{"formula": "Co2NiAl3", "sg": "P4/mmm, #123", "xc": "GGA-PBEsol", "electronic density of states near the Fermi level (within about 0.4 eV) [states/eV per atom]": 0.542}
{"formula": "MoB3", "sg": "R-3m", "case": "C substituting for B, 1 in 24", "xc": "DFT-LDA", "electronic density of states near the Fermi level (within about 0.4 eV) [states/eV per atom]": 0.169}
{"formula": "CaMg8Al4", "sg": "C2/m, #12", "case": "neutral antisite magnesium on the aluminum sublattice (Mg_Al), 26-site supercell", "xc": "HSE", "electronic density of states near the Fermi level (within about 0.4 eV) [states/eV per atom]": 0.341}
{"formula": "Y8PtSe3S4", "sg": "R-3m, #166", "case": "neutral boron in an interstitial position (B_i), 32-site supercell", "xc": "GGA-PBEsol", "electronic density of states near the Fermi level (within about 0.4 eV) [states/eV per atom]": 0.446}
{"formula": "Ca2MgZn3", "sg": "P63/mmc, #194", "case": "neutral vacancy on the magnesium sublattice (V_Mg), 36-site supercell", "xc": "GGA-PBEsol", "electronic density of states near the Fermi level (within about 0.4 eV) [states/eV per atom]": 0.572}
{"formula": "Zr6BiSb", "sg": "Pm-3, #200", "case": "bismuth-site arsenic (As_Bi), substituted fraction x = 1/4", "xc": "HISS", "electronic density of states near the Fermi level (within about 0.4 eV) [states/eV per atom]": 0.950}
{"formula": "USbBi", "sg": "P4/nmm, #129", "xc": "PBEsol+SOC", "electronic density of states near the Fermi level (within about 0.4 eV) [states/eV per atom]": 1.736, "largest on-site spin moment [Bohr magnetons]": 1.494, "largest single-atom μ_orb (magnitude) [Bohr magnetons]": 2.680}
{"formula": "Zr4CoNi", "sg": "I422, #97", "xc": "DFT-LDA", "electronic density of states near the Fermi level (within about 0.4 eV) [states/eV per atom]": 1.219}